DFT results

ωB97X-D3(BJ) gives the bimolecular gas-phase abstraction step GeH3 + RhCl(CO)2 → GeH3Cl + Rh(CO)2 a Hirshfeld charge on the Rh in the first product of 0.03 e, a Ge-Cl distance (new bond in the second product) of 2.15 Å, a Ge-Cl Mayer bond order (new bond in the second product) of 1.01 and a Hirshfeld charge on the Ge in the second product of 0.33 e.